{"formula": "Sn4Cu2AuPd", "sg": "Pmm2", "case": "superlattice with 2/2 periodicity", "xc": "PBE", "formation energy from the elements [eV atom⁻¹]": -0.17}